Simulation summary

At the r²SCAN+SOC level, electrons in the conduction band of AgSbF6 (space group No. 206) shows a highest power factor over relaxation time (with a coefficient of at least 100 microvolt per K, 900 K) of 16 ×10¹⁰ W/(m K² s).